DFT results

Co_5 cluster on α-cristobalite SiO₂(101) (4.9 NH₂/nm²), energetically best mounded or standing shape
functional: r2SCAN+rVV10
remark: may include a change of the surface itself; the surface is metastable, as it has a lower form
shortest intracluster Co–Co distance: 2.27 Å
minimum distance to surface N atoms: 2.06 Å
cluster net charge from Bader analysis: -0.06 e
total Hirshfeld spin moment of the cluster: 10.8 μB
cluster–support adhesion energy, E_adh (gas-phase cluster fixed in the adsorbed geometry as reference, positive for binding): 2.25 eV